[r²SCAN] tetragonal LaMgMnGe2 (space group No. 119): real part ε1 of the complex permittivity for 633 nm light = 5.7, imaginary dielectric function ε2(633 nm) = 19
[r²SCAN] tetragonal SmRuSi (space group No. 129): real part ε1 of the complex permittivity for 633 nm light = 6.3, imaginary dielectric function ε2(633 nm) = 13
[r²SCAN] trigonal CaMgAg2Ga2 (space group No. 164): real part ε1 of the complex permittivity for 633 nm light = -8.5, imaginary dielectric function ε2(633 nm) = 12
[r2SCAN+rVV10] La6Si2AsI3 (space group C2/m): real part ε1 of the complex permittivity for 633 nm light = 4.7, imaginary dielectric function ε2(633 nm) = 5.0
[r²SCAN] hexagonal Zr2Fe3Co (space group No. 194): real part ε1 of the complex permittivity for 633 nm light = -1.7, imaginary dielectric function ε2(633 nm) = 28
[r²SCAN] tetragonal Y4As3S (space group No. 139): real part ε1 of the complex permittivity for 633 nm light = 8.0, imaginary dielectric function ε2(633 nm) = 5.0
[r²SCAN] RhIr5 (space group Cmmm): real part ε1 of the complex permittivity for 633 nm light = -24, imaginary dielectric function ε2(633 nm) = 38
[r²SCAN] monoclinic ordered Zr2Se2.5S0.5 (space group No. 12): real part ε1 of the complex permittivity for 633 nm light = 2.5, imaginary dielectric function ε2(633 nm) = 19